Calculated properties

When the initial uptake of bis(ethylcyclopentadienyl)ruthenium after the inhibitor acetic acid (100 Pa; a full layer wherever it stays) on bare ruthenium(0001) versus amorphous Al2O3, OH coverage 7.2 nm⁻² (precursor pressure of 10 Pa) is calculated with transition-state theory on rev-vdW-DF2//r2SCAN+rVV10 (no better than guessing on published processes) (remark: this method missed its lab check on sticking probabilities; first steps on ideal surfaces, not a film's selectivity; one patch of a glass that a learned potential made; the slab has a lower form; this approach missed its lab check on selectivity; uptake on Al2O3 may be too low; uptake on Ru(0001) is rough), the orders of magnitude by which uptake on Ru(0001) is faster than on Al2O3 at 150 °C is 17.1, the orders of magnitude by which uptake on Ru(0001) is faster than on Al2O3 at 250 °C is 14.0 and the orders of magnitude by which uptake on Ru(0001) is faster than on Al2O3 at 350 °C is 11.9.